First-principles data

compound & symmetry & functional & max. atomic moment [μB] & saturation magnetization [T] & absolute value of the spin polarization at EF [%] & energy of the lowest non-ferromagnetic order relative to the ferromagnetic state [meV per magnetic atom] \\
\hline
Co₃Mn₃Ge₂As & #189 & DFT-r2SCAN & 3.51 & 1.20 & 31 & 74 \\